DFT results

Within DD-PBE0 on HSE06 geometries, the Nb$_\text{Mg}$ defect in rock-salt magnesia (charge +1, spin 1, about D4h symmetry, nucleus: Nb with 6 O at 2.11 to 2.18 Å, part of the defect and with the most spin) (remark: transition-metal guests' couplings missed their lab check; much of the isotropic part may be the PAW potential's error; the PAW potential put a test molecule's isotropic part far off; the orbital term is left out, and may be large) is found to have an isotropic part of the ⁹³Nb hyperfine tensor of -281 MHz. A nearest-neighbor Nb$_\text{Hf}$–V$_\text{O}$ pair in monoclinic hafnium dioxide (charge -1, spin 1, on the O site with 4 Hf at a mean 2.20 Å, about C1 symmetry, nucleus: Nb with 6 O at 2.12 to 2.26 Å, part of the defect and with the most spin) was studied in PBEsol on HSE06 geometries (remark: transition-metal guests' couplings missed their lab check; much of the isotropic part may be the PAW potential's error; the PAW potential put a test molecule's isotropic part far off; the orbital term is left out, and may be large), where its isotropic part of the ⁹³Nb hyperfine tensor equals -95.2 MHz. The Nb$_\text{Ga}$ defect in wurtzite gallium(III) nitride (space group #186) (charge 0, spin 1, about C3v symmetry, nucleus: Nb with 4 N at 2.06 to 2.16 Å, part of the defect and with the most spin) was studied in PBEsol on HSE06 geometries (remark: transition-metal guests' couplings missed their lab check; much of the isotropic part may be the PAW potential's error; the PAW potential put a test molecule's isotropic part far off; the orbital term is left out, and may be large), where its isotropic part of the ⁹³Nb hyperfine tensor equals -86.8 MHz. A nearest-neighbor La$_\text{Zr}$–Nb$_\text{Zr}$ pair in m-zirconium oxide (charge -1, spin 1/2, about C1 symmetry, nucleus: Nb with 7 O at 1.98 to 2.29 Å, part of the defect and with the most spin) was studied in r2SCAN on HSE06 geometries (remark: transition-metal guests' couplings missed their lab check; much of the isotropic part may be the PAW potential's error; the PAW potential put a test molecule's isotropic part far off; the orbital term is left out, and may be large; in a test radical the isotropic part was over 25% off the all-electron value), where its isotropic part of the ⁹³Nb hyperfine tensor equals -265 MHz.